Simulation summary

compound  space group  system  theory  total energy per atom referenced to zero strain [meV atom⁻¹]  avg. in-plane stress (+ = tension) [GPa]
Li2PtH6  Fm-3m  +2.4% biaxial strain in the (001) plane  r²SCAN  2.003  1.548